monoclinic HfO2, Ni atom occupying a Hf lattice site, net spin 2 μB at charge +2 and 1 μB at charge +1 | DD-r²SCAN (remark: the same atoms are lower as another defect; the host also self-traps holes; such values missed their lab check) | vertical absorption energy for exciting a valence band electron to the defect at charge +2: 1.93 eV
clean W(110), reaction HfCp(NMe2)3 → C11H22HfN3* + H* (by C-H scission; HfCp(NMe2)3 = (cyclopentadienyl)tris(dimethylamido)hafnium) at a full inhibitor layer of 1,2,4-triazole (bound by triazole → C2H3N3*; 2.7 per nm²), 1.48 nm² cell | rev-vdW-DF2//r²SCAN+rVV10 (remark: not checked against measurements) | ETS − E(separated reactants): -0.20 eV | activation energy Ea referenced to the adsorbed state: 0.88 eV | ETS(inhibited) − ETS(uninhibited), each at its best site: 2.47 eV
amorphous InGaZnO4 of low density (4.75 g/cm³), O atom (bonded to 2 In and 1 Zn; 3.75 Å from the defect) at an O vacancy holding one H (charge +1; as H on metal; the missing O was bonded to 1 Ga and 3 Zn; nearest metals Ga at 1.7 Å, Zn at 2.0 Å, Zn at 2.3 Å, Zn at 2.6 Å and Ga at 3.8 Å) | HSE06 on r²SCAN geometries (remark: such values missed their lab check; a learned potential made the glass) | ¹⁷O C_Q: 5.09 MHz
gaseous neopentane, C atom (bonded to 3 H and C; one of 4 alike), isolated molecule | RPBE ΔSCF on r²SCAN+rVV10 geometries | C 1s core-electron binding energy (CEBE) relative to vacuum after calibration to a single measured line: 290.25 eV | ΔBE(C 1s) vs. gas-phase CH4 (reference C bonded to 4 H): -0.59 eV
the gas-phase dissociative ionization e⁻ + SiClBrI2 → SiBrI2 + Cl⁺ + 2 e⁻ | PBE0-D3(BJ)//ωB97X-D3(BJ) (remark: not checked against measurements) | thermodynamic energy threshold E_thr at 0 K: 17.22 eV
Ge, Sb in an interstitial position, in the lowest form on its migration path | DFT (PBEsol) (remark: a rival form or path lies close; the same calculation in r2SCAN missed its lab check) | minimum eigenvalue of the elastic dipole tensor P(q = +1), electron chemical potential at the VBM (positive for a defect that expands the host): 13.1 eV | intermediate principal value of the force dipole tensor (elastic dipole, positive for dilation of the crystal) in the +1 charge state, EF at the valence band top: 13.7 eV | P_max(q = +1, EF = E_VBM), largest eigenvalue of the elastic dipole tensor (positive = expansion): 16.3 eV
reaction Rh(acac)(CO)2(g) + 3 O2(g) → Rh(s) + 3 CO2(g) + 4 CO(g) + 7/2 H2(g), acac: acetylacetonate | optB88-vdW//rev-vdW-DF2 (remark: this method missed its lab check, putting depositions too far uphill) | reaction energy from total electronic energies: -7.52 eV | ΔG_rxn (200 °C, each gas at 1 bar): -12.46 eV | ΔG_rxn (300 °C, each gas at 1 bar): -13.31 eV | ΔG_rxn (400 °C, each gas at 1 bar): -14.17 eV
RbAu3Ga2 (Pnma, No. 62), r2SCAN structure, axes b < c < a | r²SCAN + Boltzmann transport with a constant mean free path (remark: this method missed its lab check; the bands' parts of the mean Hall coefficient nearly cancel, so unequal scattering could change even its sign; so anisotropic that a polycrystal's value can lie far from the mean) | normal Hall coefficient at 295 K (low field along a, negative for n-type conduction): -13.4 ×10⁻¹⁰ m³/C | ordinary RH (B ∥ b, B → 0, 295 K): 22.8 ×10⁻¹⁰ m³/C | ordinary part of the weak-field Hall coefficient at 295 K for H//c (RH < 0 if electron-like): 4.53 ×10⁻¹⁰ m³/C | orientationally averaged weak-field ordinary Hall coefficient at 295 K: 4.64 ×10⁻¹⁰ m³/C
Ga(iPr)3 adsorbed on bare Cu(111), coverage 0.67 per nm², intact | r²SCAN+rVV10 (remark: at best metastable, as a reacted form is lower in r2SCAN+rVV10) | sum of the net atomic Bader charges over the adsorbate: -0.19 e | work function shift upon adsorption: -0.44 eV
non-crystalline In–Ga–Zn oxide with [In]:[Ga]:[Zn] = 3:1:2, Zn atom (bonded to 5 O; 3.41 Å from the defect) at interstitial H (charge -1; as a hydroxyl; nearest metals Zn at 2.3 Å, Zn at 2.5 Å, In at 2.6 Å, In at 2.6 Å and In at 2.9 Å) | LAK on r²SCAN geometries (remark: such values missed their lab check; a learned potential made the glass; it may ionize in a larger cell; metals trap two of the electrons, and in HSE06 such forms are almost never as stable as charge +1) | C_Q(⁶⁷Zn): -23.0 MHz
near-interface regular Zn–O bond, a-Al2O3 on a-In3GaZn2O8, 0.6 Å into the amorphous In3GaZn2O8 from interface 2, total charge 0, reaction: Zn-O + H2 → Zn-H + H-O | r²SCAN + harmonic transition-state theory (remark: one path at one site in one model; may include a change elsewhere in the stack; only H's modes are counted; no tunnelling; not checked against measurements) | kH/kD for the reverse reaction at 125 °C: 1.6 | kH/kD for the reverse reaction at 400 °C: 1.4
cyclo[CH2CH2CH2CHCH]* → cyclo[CH2CH2CHCHCH]* + H* on Si-terminated PtSi(011) (b < a < c) | r²SCAN+rVV10//rev-vdW-DF2 (remark: not checked against measurements) | reaction energy relative to isolated adsorbed species, without coadsorbate interactions: -0.21 eV